Compound & Space group & Functional & Remark & ΔH_f [eV per atom] \\
\hline
BaMgAu & P-62m & LDA & doubtful: it includes the strain energy of another functional's geometry & -0.54 \\
BiLa6Se8 & Fm-3m, cubic & MS-PBEl & - & -1.73 \\